Computed values

Bi_W in a-WSi2, averaged over sites / r²SCAN (remark: not checked against measurements; a learned potential made the glass; some hops don't start from their lowest state; other atoms move most in some hops; some hops end in hardly any well; sites were chosen for an easy hop of the host's atom) / hopping barrier to a neighbouring vacant W site: 0.74 eV
Sn_W in a-WSi2, averaged over sites / PBEsol on r2SCAN geometries (remark: not checked against measurements; a learned potential made the glass; sites were chosen for an easy hop of the host's atom) / hopping barrier to a neighbouring vacant W site: 0.73 eV
V substituting for W in amorphous W50Si20N30, averaged over sites / r²SCAN (remark: not checked against measurements; a learned potential made the glass; other atoms move most in some hops; sites were chosen for an easy hop of the host's atom) / hopping barrier to a neighbouring vacant W site: 1.20 eV